With r2SCAN on r2SCAN+rVV10 geometries, we obtain for intact adsorbed acetylacetone (enol) on adsorbate-free Ru (0001) facet (θ = 0.99 nm⁻²) a work function of the adsorbate-covered surface of 3.90 eV.
Calculations on the adsorbed product of the step MoO2Cl2 → MoO2Cl* + Cl* on adsorbate-free Rh (111) facet (θ = 1.01 nm⁻²) with r2SCAN on r2SCAN+rVV10 geometries (remark: the product may have lower forms) yield a work function of the adsorbate-covered surface of 5.43 eV.
Calculations on intact adsorbed N2O on Ir(111) with a quarter monolayer of O adsorbed at fcc hollows in a (2×2) pattern (θ = 0.98 nm⁻²) with r2SCAN on r2SCAN+rVV10 geometries (remark: at best metastable, as a reacted form is lower) yield a work function of the adsorbate-covered surface of 5.44 eV.
Calculations on intact adsorbed GaCl on adsorbate-free Cu (111) facet (θ = 1.14 nm⁻²) with r2SCAN on r2SCAN+rVV10 geometries yield a work function of the adsorbate-covered surface of 5.22 eV.